Computed values

According to transition-state theory on r²SCAN+rVV10, the reaction O-H* + MoO2Cl2 → O-MoO2Cl* + HCl at a full inhibitor layer of aniline (bound by aniline + OH* → C6H6N* + H2O; 4.5 per nm²), less one molecule per cell, on amorphous Al2O3 with 7.2 OH per nm² (1.11 nm² cell, gas at 10 Pa) (remark: not checked against measurements; from a constrained structure, not a true saddle; one patch of a glass that a learned potential made; the slab has a lower form; with estimated vibrations) has an Arrhenius activation energy E<sub>a</sub> with the adsorbed state as initial state, T = 400 °C of 0.63 eV, a log10(A / s⁻¹) for the reaction from the adsorbed state at 400 °C of 13.2, a decadic logarithm of the rate coefficient in s⁻¹ for reaction out of the adsorbed state at 400 °C of 8.5 and a log10 of the reactive sticking coefficient at 400 °C of -5.1.